* NaMgHg2 [Fm-3m]: r2SCAN intrinsic resistivity at 300 K 12.8 μΩ·cm
* CsRh2P2 [I4/mmm]: PBEsol intrinsic resistivity at 300 K 18.9 μΩ·cm
* orthorhombic NiY [Cmcm, #63]: PBEsol intrinsic resistivity at 300 K 19.8 μΩ·cm
* SrCuGe3 [I4mm]: r2SCAN intrinsic resistivity at 300 K 15.7 μΩ·cm